* IrP<sub>2</sub> (space group P2<sub>1</sub>/c): DFT (r2SCAN) vib. free energy (50 K) 57 meV/atom, vib. free energy (100 K) 56 meV/atom, vib. free energy (200 K) 47 meV/atom, vib. free energy (298 K) 30 meV/atom, vib. free energy (600 K) -60 meV/atom, vib. free energy (1000 K) -236 meV/atom
* BiZnO3 (space group R3): HSE06 + spin-orbit coupling intrinsic σ/τ at 900 K 0.0014 ×10¹⁸ per Ω m s